Calculated properties

We ran r2SCAN, from the optical spectrum on Hf₂ScN₃ (C2/m) and found that its ħω_p (Drude) is 6.97 eV.

We ran r²SCAN on post-spinel Ru₂NaO₄ and found that its shear modulus G is 70 GPa and its Young's modulus is 186 GPa.

We ran isotropic Eliashberg theory in r2SCAN on Pd4SnSb3 (Imm2) and found that its T_c (iso. Eliashberg, r2SCAN) is 0.5 K.

We ran HSE06, with r2SCAN's spin-orbit correction on BiAuBa₂ (Fm3̄m) and found that its computed photodiode band gap is 0.56 eV.

We ran r2SCAN, from the optical spectrum on Zn₂Y₃Pr (P4/mmm) and found that its ħω_p (Drude) is 2.80 eV.

We ran r²SCAN on the (101) surface plane of yavapaiite-type BaGeP₂O₈ and found that its γ_surf is 0.77 J/m².

When Pd₃Mn₂ (I4/mmm) is calculated with r2SCAN, with independent particles, the imaginary part of the film's refractive index at 193 nm is 1.75, the optical constant n of the film at a wavelength of 193 nm is 1.07 and the thickness for OD 3 at 193 nm is 64 nm.

We ran r²SCAN on the (201) surface plane of PtCaGe (Pnma) and found that its work function is 3.31 eV.